1. InGaZnO4 in a low-density amorphous state at 5.53 g/cm³, O atom (bonded to 2 In and 1 Ga; to 2 In and 2 Ga without the defect; 3.15 Å from the defect) at interstitial H (charge +1; as a hydroxyl; nearest metals Zn at 2.5 Å, Ga at 2.5 Å, Zn at 2.5 Å, Ga at 2.7 Å and Zn at 3.0 Å): LAK on r2SCAN geometries (remark: such values missed their lab check; a learned potential made the glass) ¹⁷O C_Q 3.53 MHz
2. amorphous indium-zinc oxide (1:1 In:Zn), O atom (bonded to 4 In; 3.71 Å from the defect) at an O vacancy holding one H (charge +1; as H on metal; the missing O was bonded to 3 In and 1 Zn; nearest metals Zn at 2.0 Å, In at 2.2 Å, In at 2.2 Å, In at 2.7 Å and Zn at 3.3 Å): LAK on r2SCAN geometries (remark: such values missed their lab check; a learned potential made the glass) ¹⁷O C_Q 5.76 MHz
3. amorphous gallium-zinc oxide (2:1 Ga:Zn), O atom (bonded to 3 Ga; 3.98 Å from the defect) at an O vacancy (charge 0; the missing O was bonded to 3 Ga; nearest metals Ga at 1.4 Å, Ga at 1.6 Å, Ga at 2.3 Å, Zn at 3.2 Å and Ga at 3.3 Å): LAK on r2SCAN geometries (remark: such values missed their lab check; a learned potential made the glass) ¹⁷O C_Q 5.26 MHz
4. amorphous multicomponent oxide with In, Ga and Zn cations in a mole ratio of 1:1:2, O atom (bonded to 1 In, 1 Ga and 1 Zn; 2.55 Å from the defect) at interstitial H (charge -1; as H on metal; nearest metals Ga at 1.6 Å, Ga at 2.4 Å, In at 2.4 Å, Zn at 2.5 Å and Zn at 3.2 Å): DFT-r2SCAN (remark: such values missed their lab check; a learned potential made the glass; usually not the lowest form at this charge; the sign means little, as η is near 1) ¹⁷O C_Q -5.03 MHz, EFG tensor asymmetry 0.93
5. amorphous multicomponent oxide with In, Ga and Zn cations in a mole ratio of 5:1:3, O atom (bonded to 1 In, 1 Ga and 2 Zn; 2.50 Å from the defect) at an O vacancy holding one H (charge +1; as H on metal; the missing O was bonded to 2 In, 1 Ga and 1 Zn; nearest metals In at 2.0 Å, In at 2.2 Å, Zn at 2.5 Å, Ga at 2.8 Å and Zn at 3.6 Å): LAK on r2SCAN geometries (remark: such values missed their lab check; a learned potential made the glass; the structure isn't a minimum in HSE06) ¹⁷O C_Q -3.05 MHz
6. amorphous multicomponent oxide with In, Ga and Zn cations in a mole ratio of 2:1:1, O atom (bonded to 2 In, 1 Ga and 1 Zn at 1.94 to 2.25 Å), defect-free, quenched sample 6: LAK on r2SCAN geometries (remark: such values missed their lab check; a learned potential made the glass; the sign means little, as η is near 1) ¹⁷O C_Q 1.95 MHz
7. amorphous indium-gallium oxide (1:5 In:Ga), O atom (bonded to 1 In and 2 Ga; 3.93 Å from the defect) at an O vacancy holding one H (charge -1; as H on metal; the missing O was bonded to 1 In and 2 Ga; nearest metals Ga at 1.9 Å, In at 2.0 Å, Ga at 2.4 Å, Ga at 3.4 Å and Ga at 3.6 Å): HSE06 on r2SCAN geometries (remark: such values missed their lab check; a learned potential made the glass; metals trap two of the electrons, and in HSE06 such forms are almost never as stable as charge +1) ¹⁷O C_Q 4.78 MHz
8. amorphous indium-gallium oxide (3:1 In:Ga), O atom (bonded to 2 In and 2 Ga; 3.82 Å from the defect) at an O vacancy (charge 0; the missing O was bonded to 3 In; nearest metals In at 1.8 Å, In at 2.2 Å, In at 2.3 Å, In at 2.8 Å and Ga at 3.8 Å): HSE06 on r2SCAN geometries (remark: such values missed their lab check; a learned potential made the glass) ¹⁷O C_Q 2.03 MHz